DFT results

CaY3Ti4O12 in P1 | r2SCAN+U | hole mass (along c): 3.5 m_e | hole mass (at 7° from [1−10]): 5.9 m_e | hole mass (at 10° from [110]): 13 m_e
TaSe₄Cl₆ in P1̄ | r2SCAN+rVV10 | hole mass (at 16° from the normal to the ac plane): 4.6 m_e | hole mass (at 15° from [11−1]): 6.5 m_e | hole mass (at 12° from c): 9.9 m_e
PdCuCl₄ in P1̄ | r2SCAN+rVV10 | hole mass (at 15° from the normal to the bc plane): 1.4 m_e | hole mass (at 14° from c): 4.6 m_e | hole mass (at 13° from the normal to the ac plane): 6.9 m_e
PuCl2F in R3m | r2SCAN+rVV10 | hole mass (in the ab plane): 17 m_e